| compound | symmetry | method | avg. Im ε_inter for λ from 800 to 2500 nm |
|---|---|---|---|
| FePdPt2 | R3m | DFT (r2SCAN) | 48 |